We ran r2SCAN on MnTa6C3S6 in C2/m and found that its distance between the nearest tantalum and carbon atoms is 2.22 Å, its distance between the nearest tantalum and sulfur atoms is 2.51 Å and its distance between the nearest manganese and sulfur atoms is 2.52 Å.